Formula	System	Theory	Remark	ΔE vs. bulk rutile (P42/mnm) + free H₂O at 0 K [meV per cation]	Bulk energy difference ΔE (parent crystal minus P42/mnm rutile) [meV per cation]
free-standing brookite TiO₂ nanosheet with (210) faces and 4 cation layers	indexed with a = 9.2 Å, b = 5.4 Å, c = 5.1 Å, coverage of 4 H₂O per 73 Å² on each surface	one-shot HSE06 on r²SCAN+rVV10 orbitals and geometries	not checked against measurements; these methods wrongly put other TiO2 phases below rutile	-62.5	-42.7